Computed values

Task: estimate the DFT-r2SCAN result for La₂Ni₂Pd₅In [P4/mbm].
Answer: plasma frequency 2.41 eV, rms Fermi velocity 3.04 ×10⁵ m/s, resistivity times mean free path 29.7 ×10⁻¹⁶ Ω m², lowest plasma frequency 1.82 eV, highest plasma frequency 3.29 eV and resistivity times mean free path along best axis 17.1 ×10⁻¹⁶ Ω m²